Simulation summary

Formula & Space group & Method & Result \\
\hline
rhombohedral Mn₂FeMoO₆ & R3 & r2SCAN meta-GGA & density 5.51 g/cm^3; ΔE vs. competing phases 81 meV per atom; atomization energy per atom 5.30 eV atom⁻¹; DOS at the Fermi level 0.32 per eV per atom \\
Li3FeSiO5 & P1 & PBE+U & density 3.67 g/cm^3 \\
triclinic Na₄CuF₆ & P-1 & r2SCAN meta-GGA & density 3.12 g/cm^3; ΔE vs. competing phases 39 meV per atom; atomization energy per atom 3.86 eV atom⁻¹ \\
orthorhombic ordered Na₀.₈Li₀.₂F & Imm2 & r2SCAN meta-GGA & density 2.82 g/cm^3; ΔE vs. competing phases 29 meV per atom; atomization energy per atom 3.99 eV atom⁻¹ \\